Computed values

Sc3Ir2Hg3 [P-62m, No. 189] | GGA-PBEsol | bulk elastic modulus: 116 GPa
ZrTaNi2Au2Al2 [P3m1, No. 156] | PET-OMat-S (machine-learned potential) | bulk elastic modulus: 150 GPa
Ag2S [Cmcm] | PET-OMAD-S (machine-learned potential) | bulk elastic modulus: 45 GPa
Ba2NiCuAs2 [P-6m2, No. 187] | MACE-MPA-0 (machine-learned potential) | bulk elastic modulus: 52 GPa
Rb2TiBr4I2 [C2/m, No. 12] | PET-OMat-S (machine-learned potential) | bulk elastic modulus: 7 GPa
Sc3RuGa2Zn3 [P-62m, No. 189] | GGA-PBEsol | bulk elastic modulus: 99 GPa
Li3MoO3H3 [R3, No. 146] | GGA-PBEsol | bulk elastic modulus: 49 GPa
Mn2TiS4 [Cm, No. 8] | PET-OMat-S (machine-learned potential) | bulk elastic modulus: 42 GPa
Mo4Mn5CrCo2 [C2/m] | GGA-PBEsol | bulk elastic modulus: 302 GPa
KZnP [P-6m2], on the lattice of RbZnP | optB88-vdW | bulk elastic modulus: 36 GPa
MnAg3 [Pm-3m, No. 221] | BLYP (remark: not the ground state) | bulk elastic modulus: 80 GPa
Y3PdZn2Al3 [P-62m, No. 189] | SevenNet-l3i5 (machine-learned potential) | bulk elastic modulus: 78 GPa
In4AlAs4Sb [Imm2, No. 44] | SevenNet-l3i5 (machine-learned potential) | bulk elastic modulus: 49 GPa
KSbTe2 [R3m, No. 160] | PET-OMat-S (machine-learned potential) | bulk elastic modulus: 25 GPa
Ti3Ni13 [P-6m2, No. 187] | MACE-MPA-0 (machine-learned potential) | bulk elastic modulus: 183 GPa
Sb2STe2 [P2/m, No. 10] | SevenNet-0+D3(BJ) (machine-learned potential) | bulk elastic modulus: 44 GPa
Nb15In [Pm-3m, No. 221] | PET-OMat-S (machine-learned potential) | bulk elastic modulus: 159 GPa
Ag4CuAl3 [P2/m, No. 10] | GGA-PBEsol | bulk elastic modulus: 116 GPa
NbRh5 [Cmmm, No. 65] | MACE-MPA-0 (machine-learned potential) | bulk elastic modulus: 255 GPa
MnNi7 [R-3m, No. 166], keeping the MnPd7 lattice | GGA-PBEsol | bulk elastic modulus: 23 GPa
NiRhAl4 [P3m1, No. 156] | PET-OMat-S (machine-learned potential) | bulk elastic modulus: 117 GPa
ZnGaSnSb3 [Imm2] | PET-OMAD-S (machine-learned potential) | bulk elastic modulus: 45 GPa
In6Te2S [C2/m, No. 12] | PET-OMat-S (machine-learned potential) | bulk elastic modulus: 18 GPa
ZrCu6Al [P4/mmm, No. 123] | MACE-MPA-0 (machine-learned potential) | bulk elastic modulus: 130 GPa
C5H4P2O3Se2 [P-1, No. 2] | rVV10 (remark: doubtful: the cell isn't fully relaxed) | bulk elastic modulus: 14 GPa
Ag2FeCuSb2O8 [P-4, No. 81] | r²SCAN | bulk elastic modulus: 57 GPa
Zr2NbMn2 [Immm, No. 71] | r²SCAN | bulk elastic modulus: 156 GPa
MgPd3 [P63/mmc, No. 194] | r²SCAN | bulk elastic modulus: 141 GPa
BiO2 [P42/mnm] | GGA-PBEsol | bulk elastic modulus: 133 GPa
BaCa2Zn2CdIn [R3m, No. 160] | GGA-PBEsol | bulk elastic modulus: 31 GPa
BaYSe2H [P4/mmm, No. 123] | HSE | bulk elastic modulus: 51 GPa
Ba2AlGeP [P21/m] | r²SCAN | bulk elastic modulus: 31 GPa